Formula & Space group & Case & Theory & Remark & Result & experiment \\
\hline
intermetallic Ag$_6$Co & R$\bar{3}$, No. 148 & - & EAM (force field) & - & shear modulus (Hill average) 37.36 GPa; Young's modulus (Hill average) 101.1 GPa; elastic constant C11 179.6 GPa; elastic constant C12 90.38 GPa; elastic constant C13 76.80 GPa; elastic constant C33 188.9 GPa & - \\
W$_2$TaS$_2$Se$_4$ & P3m1, No. 156 & - & HSE06+D3(BJ) & - & density of states within about 0.2 eV of the Fermi level 0.229 states/eV per atom & - \\
LuYC$_3$N$_6$ & R3, No. 146 & - & MACE-MPA-0 (machine-learned potential) & without LO-TO splitting & highest zone-center phonon frequency 2097 cm⁻¹ & - \\
MgY5Mn3Ni3 & Imm2 & - & optPBE-vdW & - & density of states within about 0.4 eV of the Fermi level 1.229 states/eV per atom; spin polarisation near the Fermi level -51.20 %; largest spin moment on one atom 3.253 μB & - \\
zinc metatitanate (ZnTiO$_3$) & R$\bar{3}$, No. 148 & R$\bar{3}$ chemical order, 38% hetero-pairs & rigid-ion Morse (force field) & - & volume 10 Å³ per atom & - \\
Ga2TeS & P4/mmm & - & MACE-MPA-0 (machine-learned potential) & - & bulk modulus 55 GPa & - \\
CaCd$_5$As$_4$ (calcium cadmium arsenide) & P$\bar{3}$m1, No. 164 & - & r2SCAN meta-GGA & - & formation energy -0.4 eV per atom & - \\
Cd$_4$Hf$_3$SnO$_{12}$ (cadmium hafnium tin oxide) & P$\bar{1}$, No. 2 & ε_[001] = -1.5%, uniaxial & DFT (PBEsol) & - & volume 12 Å³ per atom & - \\
BaRuN$_3$ (barium ruthenium nitride) & Cmcm, No. 63 & - & MACE-MPA-0 (machine-learned potential) & without LO-TO splitting & highest zone-center phonon frequency 1217 cm⁻¹ & - \\
BaSrCdLaTe4 & P2/m & - & HISS & - & calculated band gap 0.0 eV & - \\
SrAu$_2$O$_2$ (strontium gold oxide) & I4$_1$/amd, No. 141 & - & r2SCAN meta-GGA & - & calculated band gap 1.8 eV & - \\
titanium(IV) carbide (TiC) & Cmmm, No. 65 & - & PET-OMat-S (machine-learned potential) & - & formation energy -0.1 eV per atom & TiC (Fm-3m): formation enthalpy -184.1 kJ/mol, or -0.954 eV/atom (298.15 K, oxygen bomb calorimetry) \\